Calculated properties

- In<sub>x</sub>Ga<sub>1−x</sub>As (x = 0.125)/Al<sub>0.5</sub>Ga<sub>0.5</sub>As<sub>0.875</sub>Sb<sub>0.125</sub> heterojunction on a (001) GaAs substrate: HSE06 with spin–orbit coupling electron barrier from the first layer into the second 0.477 eV, hole barrier from the first layer into the second 0.0956 eV, computed first layer's gap 1.09 eV, computed second layer's gap 1.66 eV
- Al<sub>0.125</sub>Ga<sub>0.875</sub>As<sub>0.625</sub>Sb<sub>0.375</sub>/In<sub>0.5625</sub>Ga<sub>0.4375</sub>As<sub>0.8125</sub>Sb<sub>0.1875</sub> heterojunction on a (001) In<sub>0.5625</sub>Ga<sub>0.4375</sub>As<sub>0.8125</sub>Sb<sub>0.1875</sub> substrate: HSE06 with spin–orbit coupling electron barrier from the first layer into the second -0.428 eV, hole barrier from the first layer into the second 0.146 eV, computed first layer's gap 0.604 eV, computed second layer's gap 0.321 eV
- In<sub>x</sub>Al<sub>1−x</sub>P (x = 0.4375)/MgS heterojunction on a (110) Ge substrate: HSE06 with spin–orbit coupling (remark: this method failed a lab check: barrier for electrons) electron barrier from the first layer into the second 0.384 eV
- In<sub>x</sub>Ga<sub>1−x</sub>As (x = 0.5625)/In<sub>x</sub>Al<sub>1−x</sub>As (x = 0.4375) heterojunction on a (001) InP substrate: HSE06 with spin–orbit coupling electron barrier from the first layer into the second 0.624 eV, hole barrier from the first layer into the second 0.303 eV, computed first layer's gap 0.601 eV, computed second layer's gap 1.53 eV
- β-Ga<sub>2</sub>O<sub>3</sub>/β-AlGaO<sub>3</sub> heterojunction on a (001) β-Al<sub>0.5</sub>Ga<sub>1.5</sub>O<sub>3</sub> substrate: a dielectric-dependent hybrid with spin–orbit coupling electron barrier from the first layer into the second 0.944 eV, computed first layer's gap 5.15 eV, computed second layer's gap 6.19 eV
- Si<sub>1−x</sub>Ge<sub>x</sub> (x = 0.9375)/Si<sub>1−x</sub>Ge<sub>x</sub> (x = 0.71875) heterojunction on a (001) Si<sub>0.375</sub>Ge<sub>0.625</sub> substrate: HSE06 with spin–orbit coupling electron barrier from the first layer into the second -0.0693 eV, hole barrier from the first layer into the second 0.228 eV, computed first layer's gap 0.769 eV, computed second layer's gap 0.928 eV
- In<sub>x</sub>Al<sub>1−x</sub>As (x = 0.625)/In<sub>0.4375</sub>Al<sub>0.5625</sub>As<sub>0.5</sub>Sb<sub>0.5</sub> heterojunction on a (001) InP substrate: HSE06 with spin–orbit coupling electron barrier from the first layer into the second 0.509 eV, hole barrier from the first layer into the second -0.497 eV, computed first layer's gap 1.15 eV, computed second layer's gap 1.16 eV
- In0.25Ga0.75As0.75Sb0.25/In0.25Al0.625Ga0.125As0.375Sb0.625 on GaAs0.25Sb0.75(001): HSE06 with spin–orbit coupling electron barrier from the first layer into the second 0.895 eV, hole barrier from the first layer into the second 0.126 eV, computed first layer's gap 0.311 eV, computed second layer's gap 1.33 eV